gas-phase dissociative ionization e⁻ + InH2(OiPr) → InH2⁺ + OiPr + 2 e⁻; B2GP-PLYP-D3(BJ)//ωB97X-D3(BJ) (remark: not checked against measurements); thermodynamic threshold (T = 0 K): 10.13 eV
the gas-phase dissociative ionization e⁻ + CoMe(CO) → Co(CO) + CH3⁺ + 2 e⁻; ωB97M-V//ωB97X-D3(BJ) (remark: not checked against measurements; spin-contaminated); thermodynamic threshold (T = 0 K): 12.54 eV
InF3⁻ formation through loss of neutral CO in DEA to gaseous InF3(CO); CCSD(T)//ωB97X-D3(BJ) (remark: not checked against measurements); thermodynamic threshold (T = 0 K): -1.96 eV
fragmentation of gaseous YH2(OH) into YH2 and OH⁻ upon electron capture; ωB97M-V//ωB97X-D3(BJ) (remark: not checked against measurements); thermodynamic threshold (T = 0 K): 3.96 eV
gas-phase EI fragmentation pathway SiF2(NH2) + e⁻ → [SiF2]⁺ + NH2 + 2e⁻; PBE0-D3(BJ)//ωB97X-D3(BJ) (remark: not checked against measurements); thermodynamic threshold (T = 0 K): 13.27 eV
electron-induced loss of a singly charged hydrogen cation from gas-phase SiHFI leaving neutral SiFI and 2 free electrons; ωB97M-V//ωB97X-D3(BJ) (remark: not checked against measurements); thermodynamic threshold (T = 0 K): 15.25 eV
gas-phase dissociative ionization e⁻ + InMe2(NMe2) → InMe(NMe2) + CH3⁺ + 2 e⁻; ωB97M-V//ωB97X-D3(BJ) (remark: not checked against measurements); thermodynamic threshold (T = 0 K): 12.52 eV
gas-phase dissociative ionization e⁻ + WO(NMe2)2 → W(NMe2)2 + O⁺ + 2 e⁻; r²SCAN-D4//ωB97X-D3(BJ) (remark: not checked against measurements; a ground state's spin is unsure); thermodynamic threshold (T = 0 K): 21.97 eV
dissociative attachment process e + CoOCl2 → Cl⁻ + CoOCl in the gas phase; PBE0-D3(BJ)//ωB97X-D3(BJ) (remark: not checked against measurements; the double hybrid and the other functionals disagree); thermodynamic threshold (T = 0 K): -1.76 eV
I⁻ formation from gaseous ZrOI2 by electron-induced ion-pair dissociation, leaving ZrOI⁺; B2GP-PLYP-D3(BJ)//ωB97X-D3(BJ) (remark: not checked against measurements); thermodynamic threshold (T = 0 K): 7.84 eV
the gas-phase dissociative electron attachment e⁻ + InF(OH) → InF⁻ + OH; B2GP-PLYP-D3(BJ)//ωB97X-D3(BJ) (remark: not checked against measurements); thermodynamic threshold (T = 0 K): 1.26 eV
the gas-phase dissociative ionization e⁻ + TeH(vinyl) → Te(vinyl) + H⁺ + 2 e⁻; CCSD(T)//ωB97X-D3(BJ) (remark: not checked against measurements); thermodynamic threshold (T = 0 K): 16.27 eV